Simulation summary

α-cristobalite SiO$_2$(101) surface with 4.9 single silanol groups per nm², O atom (in C4H10AlO4; bonded to C and O; accepting an H bond from O) of the adsorbed product of the step O-AlMe(OiPr)* + O3 → O-Al(OiPr)(OOOMe)* (earlier: AlMe2(OiPr) monomer binds at O-H and loses Me as CH4), adsorbate coverage of 0.61 per nm² | r2SCAN on r2SCAN+rVV10 geometries (remark: the product may have lower forms) | net Bader charge of the oxygen atom in the ground state: -0.66 e
clean monoclinic HfO$_2$($\bar{1}$11) slab, surface O atom (bonded to 2 Hf, and to Mo of the adsorbate; 0.2 Å above the adsorbate-free surface's top heavy atom) beside reacted MoF6 (split into F5Mo (on Hf and O) and F (on Hf)), adsorbate coverage of 0.76 per nm² | r2SCAN on r2SCAN+rVV10 geometries (remark: other products may be lower) | net Bader charge of the oxygen atom in the ground state: -1.03 e